DFT results

Formula	Symmetry	Functional	Result
Ti3MoZn	Cmcm	r2SCAN meta-GGA	unscreened intraband plasma energy 2.55 eV; minimum principal-axis bare plasma energy ħω_p,min 2.14 eV; lowest plasmon energy 17.04 eV; localised surface plasmon Q factor (−ε1/ε2) for 633 nm light 0.12; αs (opaque sample) 37 %; light transmittance τv of a 10 nm layer 16 %
Mg6Pd5Bi	Immm, #71	r2SCAN meta-GGA	unscreened intraband plasma energy 5.20 eV; minimum principal-axis bare plasma energy ħω_p,min 4.90 eV; lowest plasmon energy 13.71 eV; localised surface plasmon Q factor (−ε1/ε2) for 633 nm light 0.88; αs (opaque sample) 27 %; light transmittance τv of a 10 nm layer 29 %
BaSr3In4	P4/mmm, #123	r2SCAN meta-GGA	unscreened intraband plasma energy 4.35 eV; minimum principal-axis bare plasma energy ħω_p,min 3.63 eV; lowest plasmon energy 9.77 eV; localised surface plasmon Q factor (−ε1/ε2) for 633 nm light 0.53; αs (opaque sample) 35 %; light transmittance τv of a 10 nm layer 34 %
Hf2Rh5GaB2	P4/mbm, #127	r2SCAN meta-GGA	unscreened intraband plasma energy 4.02 eV; minimum principal-axis bare plasma energy ħω_p,min 2.04 eV; lowest plasmon energy 14.62 eV; αs (opaque sample) 47 %; light transmittance τv of a 10 nm layer 24 %; width of the photon-energy range with hyperbolic dispersion 0.00 eV
Sr2LaSi4	Immm	r2SCAN meta-GGA	unscreened intraband plasma energy 3.23 eV; minimum principal-axis bare plasma energy ħω_p,min 2.34 eV; lowest plasmon energy 13.06 eV; αs (opaque sample) 52 %; light transmittance τv of a 10 nm layer 47 %; width of the photon-energy range with hyperbolic dispersion 0.00 eV
La2Pd2Zn3	C2/m, #12	r2SCAN meta-GGA	unscreened intraband plasma energy 3.55 eV; minimum principal-axis bare plasma energy ħω_p,min 2.66 eV; lowest plasmon energy 11.97 eV; localised surface plasmon Q factor (−ε1/ε2) for 633 nm light 0.24; αs (opaque sample) 39 %; light transmittance τv of a 10 nm layer 25 %
NpRu2RhB2	Cmmm	r2SCAN meta-GGA	unscreened intraband plasma energy 3.65 eV; minimum principal-axis bare plasma energy ħω_p,min 3.07 eV; lowest plasmon energy 15.62 eV; αs (opaque sample) 44 %; light transmittance τv of a 10 nm layer 23 %; width of the photon-energy range with hyperbolic dispersion 0.00 eV
Ba2Bi3Sb2	C2/m, #12	r2SCAN+rVV10	unscreened intraband plasma energy 3.80 eV; minimum principal-axis bare plasma energy ħω_p,min 2.16 eV; lowest plasmon energy 11.19 eV; localised surface plasmon Q factor (−ε1/ε2) for 633 nm light 0.11; αs (opaque sample) 45 %; light transmittance τv of a 10 nm layer 26 %
CaPd2Sn	P63/mmc	r2SCAN meta-GGA	unscreened intraband plasma energy 6.16 eV; minimum principal-axis bare plasma energy ħω_p,min 4.76 eV; lowest plasmon energy 11.28 eV; localised surface plasmon Q factor (−ε1/ε2) for 633 nm light 0.51; αs (opaque sample) 35 %; light transmittance τv of a 10 nm layer 48 %
BaMgAg2Au	Imm2, #44	r2SCAN meta-GGA	unscreened intraband plasma energy 4.60 eV; minimum principal-axis bare plasma energy ħω_p,min 4.41 eV; lowest plasmon energy 7.73 eV; localised surface plasmon Q factor (−ε1/ε2) for 633 nm light 1.0; αs (opaque sample) 29 %; light transmittance τv of a 10 nm layer 40 %
TaVWMo	F-43m, #216	r2SCAN meta-GGA	unscreened intraband plasma energy 7.48 eV; lowest plasmon energy 11.14 eV; αs (opaque sample) 35 %; light transmittance τv of a 10 nm layer 16 %; avg. Im ε_inter for λ from 800 to 2500 nm 28
Ba2RhPtIn6	Immm, #71	r2SCAN meta-GGA	unscreened intraband plasma energy 2.50 eV; lowest plasmon energy 10.72 eV; localised surface plasmon Q factor (−ε1/ε2) for 633 nm light 0.03; αs (opaque sample) 43 %; light transmittance τv of a 10 nm layer 20 %; width of the photon-energy range with hyperbolic dispersion 0.00 eV
BaAu2SnGe	P4/nmm, #129	r2SCAN meta-GGA	unscreened intraband plasma energy 4.71 eV; minimum principal-axis bare plasma energy ħω_p,min 2.78 eV; lowest plasmon energy 11.15 eV; localised surface plasmon Q factor (−ε1/ε2) for 633 nm light 0.28; αs (opaque sample) 39 %; light transmittance τv of a 10 nm layer 32 %
CrCoIrAl	F-43m, #216	r2SCAN meta-GGA	unscreened intraband plasma energy 2.28 eV; lowest plasmon energy 18.36 eV; αs (opaque sample) 49 %; light transmittance τv of a 10 nm layer 18 %; avg. Im ε_inter for λ from 800 to 2500 nm 24
Pt8Cu2Sb	C2/m	r2SCAN meta-GGA	unscreened intraband plasma energy 3.21 eV; minimum principal-axis bare plasma energy ħω_p,min 3.05 eV; lowest plasmon energy 23.57 eV; localised surface plasmon Q factor (−ε1/ε2) for 633 nm light 0.41; αs (opaque sample) 33 %; light transmittance τv of a 10 nm layer 19 %
Nb6PtGa	I4/mmm, #139	r2SCAN meta-GGA	unscreened intraband plasma energy 3.85 eV; minimum principal-axis bare plasma energy ħω_p,min 3.63 eV; lowest plasmon energy 20.30 eV; localised surface plasmon Q factor (−ε1/ε2) for 633 nm light 0.16; αs (opaque sample) 36 %; light transmittance τv of a 10 nm layer 17 %
SrCu4P3	P4/mmm, #123	r2SCAN meta-GGA	unscreened intraband plasma energy 4.19 eV; lowest plasmon energy 16.48 eV; αs (opaque sample) 57 %; light transmittance τv of a 10 nm layer 43 %; width of the photon-energy range with hyperbolic dispersion 0.00 eV; avg. Im ε_inter for λ from 800 to 2500 nm 8.9
Y2VRu3	P63/mmc, #194	r2SCAN meta-GGA	unscreened intraband plasma energy 2.68 eV; lowest plasmon energy 10.36 eV; localised surface plasmon Q factor (−ε1/ε2) for 633 nm light 0.06; αs (opaque sample) 36 %; light transmittance τv of a 10 nm layer 15 %; width of the photon-energy range with hyperbolic dispersion 0.00 eV
Y3Pd4Sn4	Immm	r2SCAN meta-GGA	unscreened intraband plasma energy 3.66 eV; minimum principal-axis bare plasma energy ħω_p,min 1.99 eV; lowest plasmon energy 12.58 eV; localised surface plasmon Q factor (−ε1/ε2) for 633 nm light 0.10; αs (opaque sample) 45 %; light transmittance τv of a 10 nm layer 33 %
Ba2CaAu4Ge3	P-4m2, #115	r2SCAN meta-GGA	unscreened intraband plasma energy 3.27 eV; minimum principal-axis bare plasma energy ħω_p,min 2.76 eV; lowest plasmon energy 11.77 eV; αs (opaque sample) 46 %; light transmittance τv of a 10 nm layer 24 %; width of the photon-energy range with hyperbolic dispersion 0.00 eV
TaRhZn	P63/mmc	r2SCAN meta-GGA	unscreened intraband plasma energy 5.82 eV; minimum principal-axis bare plasma energy ħω_p,min 5.09 eV; lowest plasmon energy 17.63 eV; localised surface plasmon Q factor (−ε1/ε2) for 633 nm light 0.03; αs (opaque sample) 38 %; light transmittance τv of a 10 nm layer 18 %
Mg3IrAg2	Cmmm	r2SCAN meta-GGA	unscreened intraband plasma energy 5.54 eV; minimum principal-axis bare plasma energy ħω_p,min 5.37 eV; localised surface plasmon Q factor (−ε1/ε2) for 633 nm light 1.1; αs (opaque sample) 27 %; light transmittance τv of a 10 nm layer 35 %; width of the photon-energy range with hyperbolic dispersion 0.00 eV
α-V3S	-	r2SCAN meta-GGA	unscreened intraband plasma energy 1.95 eV; minimum principal-axis bare plasma energy ħω_p,min 1.70 eV; lowest plasmon energy 23.33 eV; localised surface plasmon Q factor (−ε1/ε2) for 633 nm light 0.09; αs (opaque sample) 36 %; light transmittance τv of a 10 nm layer 14 %
SrPdAuGa2	P4/nmm, #129	r2SCAN meta-GGA	unscreened intraband plasma energy 4.90 eV; minimum principal-axis bare plasma energy ħω_p,min 3.50 eV; lowest plasmon energy 12.35 eV; localised surface plasmon Q factor (−ε1/ε2) for 633 nm light 0.93; αs (opaque sample) 30 %; light transmittance τv of a 10 nm layer 33 %
SrScIrO6	P312, #149	r2SCAN meta-GGA	unscreened intraband plasma energy 0.92 eV; minimum principal-axis bare plasma energy ħω_p,min 0.66 eV; lowest plasmon energy 0.76 eV; photon-energy span of the clear window above the plasmon 0.62 eV; αs (opaque sample) 72 %; light transmittance τv of a 10 nm layer 49 %
La2PtAu	Pmc21, #26	r2SCAN meta-GGA	unscreened intraband plasma energy 3.14 eV; minimum principal-axis bare plasma energy ħω_p,min 2.91 eV; lowest plasmon energy 11.40 eV; localised surface plasmon Q factor (−ε1/ε2) for 633 nm light 0.27; αs (opaque sample) 44 %; light transmittance τv of a 10 nm layer 39 %
La2MgPd3Ge4	P-4m2, #115	r2SCAN meta-GGA	unscreened intraband plasma energy 4.48 eV; minimum principal-axis bare plasma energy ħω_p,min 3.20 eV; lowest plasmon energy 13.48 eV; localised surface plasmon Q factor (−ε1/ε2) for 633 nm light 0.02; αs (opaque sample) 44 %; light transmittance τv of a 10 nm layer 33 %
Zr5Bi3N	P63/mcm, #193	r2SCAN meta-GGA	unscreened intraband plasma energy 2.57 eV; minimum principal-axis bare plasma energy ħω_p,min 1.80 eV; lowest plasmon energy 16.85 eV; αs (opaque sample) 44 %; light transmittance τv of a 10 nm layer 23 %; width of the photon-energy range with hyperbolic dispersion 0.00 eV
La6InSb	P4/mmm, #123	r2SCAN meta-GGA	unscreened intraband plasma energy 3.44 eV; minimum principal-axis bare plasma energy ħω_p,min 3.28 eV; lowest plasmon energy 9.95 eV; localised surface plasmon Q factor (−ε1/ε2) for 633 nm light 0.70; αs (opaque sample) 34 %; light transmittance τv of a 10 nm layer 28 %
Y5SeS4	C2/m, #12	r2SCAN meta-GGA	unscreened intraband plasma energy 5.24 eV; minimum principal-axis bare plasma energy ħω_p,min 4.51 eV; lowest plasmon energy 2.97 eV; photon-energy span of the clear window above the plasmon 0.00 eV; localised surface plasmon Q factor (−ε1/ε2) for 633 nm light 3.0; αs (opaque sample) 25 %
ScCo2Si3	C2/m, #12	r2SCAN meta-GGA	unscreened intraband plasma energy 2.80 eV; minimum principal-axis bare plasma energy ħω_p,min 1.56 eV; lowest plasmon energy 19.35 eV; αs (opaque sample) 49 %; light transmittance τv of a 10 nm layer 25 %; width of the photon-energy range with hyperbolic dispersion 0.05 eV
Ca2Au15Bi2	R-3m	r2SCAN meta-GGA	unscreened intraband plasma energy 4.05 eV; minimum principal-axis bare plasma energy ħω_p,min 3.45 eV; localised surface plasmon Q factor (−ε1/ε2) for 633 nm light 0.76; αs (opaque sample) 32 %; light transmittance τv of a 10 nm layer 30 %; width of the photon-energy range with hyperbolic dispersion 0.00 eV